Simulation summary

r2SCAN-D4/SMD//B3LYP-D4 gives Si-Si cleavage by F⁻(aq) in SiGe modeled as the SiF3-Si(SiH3)2GeH3 cluster (3 additional explicit water molecules, 1 M etchant, associative mechanism) (remark: this method missed its lab check; in ωB97M-V/SMD it lies below a neighboring minimum, so is no barrier from that side) a ΔG‡ of TS4 measured from the separated reactants at 25 °C (step with 2 H transfers) of -10.9 kJ mol⁻¹.